First-principles data

YCu2Al3 (P6/mmm) / AM05 (remark: without LO-TO splitting) / highest optical phonon frequency at Γ: 496 1/cm
SrTl (Pm-3m), with the lattice vectors of SrCd / PET-OMAD-S (machine-learned potential) (remark: without LO-TO splitting) / highest optical phonon frequency at Γ: 98 1/cm
Rb2SnTeO6 (R3) / SevenNet-l3i5 (machine-learned potential) (remark: without LO-TO splitting) / highest optical phonon frequency at Γ: 631 1/cm
Lu3GaO6 (Cmc21), at a pressure of 12 GPa / PBEsol (remark: without LO-TO splitting) / highest optical phonon frequency at Γ: 708 1/cm
CsGeSe3 (P-1), on the lattice of CsSnSe3 / r2SCAN (remark: without LO-TO splitting) / highest optical phonon frequency at Γ: 313 1/cm
SnSiC (Imm2), with the lattice vectors of GeSiC / PET-OMat-S (machine-learned potential) (remark: without LO-TO splitting) / highest optical phonon frequency at Γ: 756 1/cm
TiAu5 (Cmmm), at 5 GPa / PBEsol (remark: without LO-TO splitting) / highest optical phonon frequency at Γ: 219 1/cm
MoOBr2I2 (C2/m) / LDA (remark: without LO-TO splitting) / highest optical phonon frequency at Γ: 581 1/cm
MnP-type VS, sheared by +2.25% between the [001] and [100] axes / PBEsol (remark: without LO-TO splitting) / highest optical phonon frequency at Γ: 426 1/cm
MgRh2AgB (P4/mmm) / AM05 (remark: without LO-TO splitting) / highest optical phonon frequency at Γ: 599 1/cm
AuIn3 (Pmm2) / PET-MAD-S 1.6 (machine-learned potential) (remark: without LO-TO splitting) / highest optical phonon frequency at Γ: 131 1/cm
TaNi5 (P-62m), ε = -4.5% along [0001], all other strain components zero / MACE-MPA-0 (machine-learned potential) (remark: without LO-TO splitting) / highest optical phonon frequency at Γ: 318 1/cm